Within ωB97M-V/C-PCM//B3LYP-D4, hydrolysis of the Si–O bond in SiF₃-OHf(OH)₃ (hafnium silicate cluster model) by water in aqueous solution (+3 explicit H2O, pure H2O, associative) (remark: this method missed its lab check; includes the metal's uptake of water; the metal may hold too few waters; forms with a further bridge, which can be much lower, were left out) is found to have a G_rel of the reactant complex (RC) at 25 °C, with the infinitely separated reactants set to zero of -74.1 kJ mol⁻¹, a relative Gibbs energy of TS1 (Si-O bond forming and H transfer, 25 °C, separated reactants taken as zero) of -45.1 kJ mol⁻¹, a ΔG of the first intermediate (adduct) vs. separated reactants at 25 °C of -71.0 kJ mol⁻¹, a relative Gibbs energy of TS2 (2 H transfers, 25 °C, separated reactants = 0) of -29.1 kJ mol⁻¹, a G_rel of intermediate 2 (adduct, 25 °C, reference: reactants at infinite separation) of -46.6 kJ mol⁻¹ and a free-energy change at 25 °C on going from the isolated reactants to the third transition state (formation of the Si-O bond) of -37.1 kJ mol⁻¹.
An O atom (bonded to 3 Ga; 2.86 Å from the defect) at interstitial H (charge -1; as H on metal; nearest metals Ga at 1.6 Å, Zn at 1.8 Å, Ga at 2.8 Å, Ga at 2.9 Å and Ga at 3.0 Å) in amorphous indium gallium zinc oxide with an atomic ratio of In:Ga:Zn = 1:4:1 was studied in LAK on r2SCAN geometries (remark: such values missed their lab check; a learned potential made the glass; usually not the lowest form at this charge), where its C_Q(¹⁷O) equals 5.34 MHz.
Within optB86b-vdW on r2SCAN geometries, Ga_Si in Ti₅Si₃ (space group P6₃/mcm) (chemical-potential range limited by precipitation of the pure elements or by vacancies forming spontaneously, without other compounds as competing phases) (remark: not checked against measurements) is found to have a heat of solution of bulk gallium at the Ti-rich limit of -1.20 eV and a heat of solution of bulk gallium at the Si-rich limit of 0.87 eV.
An O atom (bonded to 3 Ga; 2.95 Å from the defect) at an O vacancy with two H 4.2 and 7.2 Å away (charge +2; as one H on metal and a hydroxyl; the missing O was bonded to 3 Ga; the metals nearest to the vacant site are Ga at 1.9 Å, Ga at 2.2 Å, Ga at 2.3 Å, Ga at 3.0 Å and Ga at 3.0 Å) in amorphous In-Ga oxide (In:Ga = 1:5) was studied in r²SCAN (remark: such values missed their lab check; a learned potential made the glass), where its C_Q(¹⁷O) equals 7.13 MHz and its asymmetry parameter of the nuclear quadrupole interaction equals 0.25.
migration of C along a Σ3 [11̄0](112) symmetric tilt grain boundary in fcc-Ir was studied in r²SCAN (remark: this method missed its lab check), where its substitutional carbon energy relative to the most stable carbon state there equals 0.97 eV and its interstitial carbon energy relative to the most stable carbon state there equals 0.00 eV.
Se_O in c-In₂O₃ (defect charge +1, electron spin 1/2, point symmetry ~C1) was studied in PBEsol on HSE06 geometries (remark: this charge is never the stable one), where its total spin-up minus spin-down population of the In atoms equals 0.06 electrons, its total spin-up minus spin-down population of the O atoms equals 0.57 electrons and its total spin-up minus spin-down population of the Se atoms equals 0.37 electrons.
Within PBEsol, B diffusion in bulk hcp Ru (remark: the same calculation in r2SCAN missed its lab check) is found to have an activation energy for interstitial B migration of 1.81 eV.
Within LDA, a bilayer of SnSSe (S-Sn-Se from the bottom) in AbC BcA stacking (sites lettered from the bottom, anions in capitals) (remark: not checked against measurements) is found to have a stacking energy relative to AbC AbC of 35.03 meV per unit cell, a vertical distance between the nearest atomic planes of adjacent layers of 2.941 Å, an electrostatic potential offset between vacuum plateaus (top minus bottom) of 536.6 mV, an interlayer shear phonon frequency with the layers treated as rigid of 14.7 cm^-1 and a rigid-layer breathing mode frequency of 29.1 cm^-1.
Within PBE0-D3(BJ)//ωB97X-D3(BJ), the gas-phase ligand exchange Sc(N(CH3)2)3 + Si2H6 → ScH(N(CH3)2)2 + CH3N(CH3)SiH2SiH3 (remark: not checked against measurements; the saddle lies below the separated products) is found to have an enthalpy of activation at 298 K (singlet pathway, from separated reactants) of -27.0 kJ mol⁻¹.
Within PBEsol, Gd_Ga in β-Ga₂O₃ (neutral defect on the octahedrally coordinated Ga site) is found to have a Gd–O interatomic distance (3 closest O neighbours) of 2.16 Å, a spring constant along the Gd–O axis for each of the 3 nearest O atoms of 9.3 eV/Å², a Gd–O distance (4th nearest O atom) of 2.29 Å, a Gd–O stretching force constant for the 4th nearest O atom of 4.7 eV/Å², a Gd–O distance (5th to 6th nearest O atoms) of 2.32 Å and a radial spring constant between gadolinium and the 5th to 6th closest oxygen atoms of 3.5 eV/Å².
Within G0W0@ωB97X-D3(BJ)//ωB97X-D3(BJ), gaseous HfCp2Br2 (name: dibromobis(cyclopentadienyl)hafnium) (remark: not checked against measurements) is found to have an EB of occupied level 13 (numbered from the HOMO, degenerate levels grouped) of 18.5 eV, an EB of occupied level 14 (numbered from the HOMO, degenerate levels grouped) of 22.7 eV, an EB of occupied level 15 (numbered from the HOMO, degenerate levels grouped) of 22.7 eV, an EB of occupied level 16 (numbered from the HOMO, degenerate levels grouped) of 22.9 eV, an EB of occupied level 17 (numbered from the HOMO, degenerate levels grouped) of 23.0 eV and an EB of occupied level 18 (numbered from the HOMO, degenerate levels grouped) of 27.5 eV.
Within PBEsol on HSE06 geometries, the (Zr_Si + Cuᵢ) complex in alpha-quartz SiO₂ (defect charge 0, electron spin 1/2, point symmetry ~C1) (remark: this charge is never the stable one) is found to have a total spin-up minus spin-down population of the Cu atoms of 0.42 electrons, a total spin-up minus spin-down population of the O atoms of 0.39 electrons, a total spin-up minus spin-down population of the Si atoms of 0.02 electrons and a total spin-up minus spin-down population of the Zr atoms of 0.18 electrons.
Within ωB97M-V/SMD//B3LYP-D4 with no outer waters, aqueous [Ti(H2PO4)(OH)(H2O)4]⁺ (octahedral, doublet, ligand bound by 1 phosphoryl O, protonated at phosphoryl O ×2; ligand, in any protonation state: phosphate) is found to have an E(HOMO) of -8.441 eV, a LUMO energy (may be a diffuse state) of 0.431 eV, a gas-to-solution transfer energy (continuum solvent model) of -412.0 kJ mol⁻¹ and a molecular dipole moment referenced to the center of mass of 17.78 D.
The band of the Si-O stretch of OH bonded to Hf and Si (2 modes per cell) at the reacting site after the step O-H* + HfCl4 → O-HfCl3* + HCl on fully OH-passivated Si(111) (one group on each first-layer atom) (computational cell 1.2 nm² in area) was studied in r2SCAN+rVV10 (remark: an idealized termination; the product may have lower forms), where its minimum harmonic wavenumber among the band's modes equals 707 cm^-1, its harmonic vibrational frequency of the band's highest mode equals 733 cm^-1, its harmonic vibrational wavenumber for light polarised along the surface normal equals 730 cm^-1 and its harmonic frequency ω as probed by a surface-parallel IR field equals 714 cm^-1.
interstitial N₂ in a-InGaZnO with In:Ga:Zn = 2:1:2 (averaged over sites bordering voids) was studied in HISS (remark: a learned potential made the glass; not checked against measurements; a lower hop is often missed; one hop doesn't show how mobile it is), where its minimum activation energy for a single N₂ diffusion jump in the 0 charge state equals 1.40 eV.
the cleavage of the Si–Si bond in the Si cluster model Si(SiH₃)F₂-SiH₃ by aqueous OH⁻ (with 1 more explicit water and 1 M etchant, adduct-forming associative path) was studied in PBE0-D3(BJ)/SMD//B3LYP-D4 (remark: this method missed its lab check; the change with temperature is unreliable; with so few waters the barrier may be far off), where its log10 of the reaction rate per bond in 1/s from the Eyring equation at 80 °C with 1 M etchant equals 7.1.